Simulation summary

SrMg$_{2}$As$_{2}$O$_{8}$ in P-3 | r²SCAN | crystallographic density D$_{x}$ 3.379 g/cc | nearest-neighbor distance averaged over all atoms 1.784 Å | lattice constant a 5.435 Å | lattice parameter c 7.954 Å | As-site bond length averaged over the 4 nearest neighbours 1.693 Å